Crystal & Space group & System & Method & Remark & Surface energy [J/m²] \\
\hline
BaAg$_2$SiS$_2$Te$_2$ & C2 & (100) surface plane, 17.8 Å thick layer & PET-OMat-S (machine-learned potential) & doubtful: the cells may differ in a second way, such as a distortion that only some of them made, so their differences needn't come from the stated change & 0.12 \\